With r2SCAN, we obtain for Ga2NP [R3m] (+3% biaxial strain in the (0001) plane, other dimensions held) (remark: without LO-TO splitting) an ω_max(Γ) of 620 1/cm.